{"compound": "calcium cobalt nickel silicide (CaCoNiSi₂)", "space_group": "I4̄m2, tetragonal", "method": "GGA-PBEsol", "incompressibility [GPa]": 118}
{"compound": "alpha-gallium oxyhydroxide", "method": "r2SCAN meta-GGA", "incompressibility [GPa]": 141}
{"compound": "ZrPt2Cu", "space_group": "Pmmn", "method": "r2SCAN meta-GGA", "magnetic moment per atom [μB per atom]": 0.00}
{"compound": "Sr₂BN₂F", "space_group": "Pnma, orthorhombic", "method": "r²SCAN+rVV10", "crystal density [g/cm³]": 3.99, "energy above the convex hull of competing phases [meV/atom]": -16, "cohesive energy [eV per atom]": 5.53, "expt.": "Sr2BN2F (orthorhombic): density 3.933 g/cm³ (X-ray density)"}
{"compound": "PaCF", "space_group": "C2/m, monoclinic", "method": "r2SCAN meta-GGA", "magnetic moment per atom [μB per atom]": 0.00}
{"compound": "rubidium lithium molybdate", "space_group": "P6₃, hexagonal", "method": "r2SCAN meta-GGA", "crystal density [g/cm³]": 3.34, "energy above the convex hull of competing phases [meV/atom]": 5, "cohesive energy [eV per atom]": 5.07}
{"compound": "BiSbTe", "space_group": "Pnma, orthorhombic", "method": "HSEsol", "E_f [eV per atom]": -0.08}
{"compound": "BeGeAs₂", "space_group": "I4̄2d, tetragonal", "method": "r²SCAN+rVV10", "magnetic moment per atom [μB per atom]": 0.00}